First-principles data

formula, symmetry, system, functional, remark, result
the aqueous equilibrium [Ru(C3H4N2)(H2O)5]³⁺ ⇌ [Ru(C3H4N2)(OH)(H2O)4]²⁺ + H⁺, -, "ligand, in any protonation state: pyrazole", ωB97M-V/SMD//B3LYP-D4 with 12 explicit outer waters, this method missed its lab check; the method's mean absolute error on like measurements is 1.6 log units, pKa at 25 °C 1.8; standard Gibbs energy of reaction at 25 °C 10.1 kJ/mol
RbIn4, I4/mmm, -, DFT (r2SCAN), -, lattice constant a 4.946 Å; lattice constant c 12.703 Å
isolated neutral Zr–I diatomic system, -, lowest electronic state found, scalar-relativistic r²SCAN, -, energy of the next electron configuration found above the lowest (0.5 Å apart) 0.65 eV; energy of the next electron configuration found above the lowest (0.6 Å apart) 0.74 eV; energy of the next electron configuration found above the lowest (1.1 Å apart) 0.81 eV; energy of the next electron configuration found above the lowest (1.2 Å apart) 0.56 eV; energy of the next electron configuration found above the lowest (1.3 Å apart) 0.26 eV; energy of the next electron configuration found above the lowest (1.4 Å apart) 0.26 eV
the reaction SiH3CH3* → SiH2CH3* + H* on Si-terminated CoSi2(111), -, -, RPBE//rev-vdW-DF2, not checked against measurements, reaction energy (each species adsorbed separately) -0.72 eV
the reaction CHCHCHCCCO* → CHCHCHCC* + CO* on Ru(10-11), -, -, RPBE//rev-vdW-DF2, -, activation barrier from the adsorbed reactant 0.18 eV
free-standing (100) slab of polar orthorhombic (Pca21) ZrO₂ with 7 cation layers, -, "polar axis c, bare", LDA on r²SCAN+rVV10 geometries, not checked against measurements, surface energy (mean of both faces) 1.74 J/m²; energy relative to the bulk monoclinic (P21/c) phase 439.3 meV per cation; energy of the crystal that it was cut from relative to the bulk monoclinic (P21/c) phase 40.1 meV per cation; magnitude of the difference between its faces' vacuum levels 0.01 eV
"adsorbed Ir monomer on compressively strained Rh(111) (3%, biaxial)", -, -, DFT (PBEsol), the same calculation in r2SCAN+rVV10 missed its lab check on metal adatoms; functionals disagree on its spin, adsorption energy from the free atom (negative if bound) -5.749 eV
beta-silicon nitride, P6₃/m, "N-on-Si antisite defect (N_Si), net spin 1 μB at charge 0 and 0 μB at charge -1, in a metastable form at charge 0", DD-r²SCAN, -, transition level above valence band (0/-1) 2.33 eV; transition level below conduction band (0/-1) 4.62 eV
monoclinic hafnium oxide, P2₁/c, "As replacing O (As_O), on the 4e site with 3 Hf + 1 O neighbours at a mean 2.19 Å", DD-RSH-CAM, an unsure finite-size correction; this method missed its lab check, transition level above valence band (+5/+3) 2.67 eV; transition level below conduction band (+5/+3) 4.11 eV
CH₂N* dissociation to CH₂* + N* at the (0001) surface of cobalt, -, -, harmonic transition-state theory on r²SCAN+rVV10//rev-vdW-DF2, the same calculation in rev-vdW-DF2 missed its lab check on barriers, "log10 of the forward rate constant in s⁻¹ (200 °C) -2.5; log10 of the forward rate constant in s⁻¹ (300 °C) 0.2; log10 of the forward rate constant in s⁻¹ (400 °C) 2.1; log10 of the backward rate constant in s⁻¹ (300 °C, per site at unit coverages) 5.0"
alpha-quartz silica, -, "vacancy–Zr complex (V_O–Zr_Si), charge 0", DFT (r2SCAN), the vacancy's electrons may be shared out unevenly, Bader charge of O (one atom 3.4 Å from the defect's centre) -1.62 e; Bader charge of Si (one atom 3.4 Å from the defect's centre) 3.22 e; Bader charge of O (one atom 3.5 Å from the defect's centre) -1.62 e; Bader charge of O (one atom 3.6 Å from the defect's centre) -1.62 e; Bader charge of Si (mean over 2 atoms 3.8 Å from the defect's centre) 3.22 e; Bader charge of O (one atom 3.9 Å from the defect's centre) -1.62 e
Sr-doped wurtzite Zn₀.₆₇Mg₀.₃₃O with Sr on 4.17% of cation sites, -, "stress-free, one quasi-random Zn30Mg16Sr2O48 cell, single domain", DFT (PBEsol), not checked against measurements, elastic constant C11 187 GPa; elastic constant C12 111 GPa; elastic constant C13 99 GPa; elastic constant C33 172 GPa; elastic constant C44 39 GPa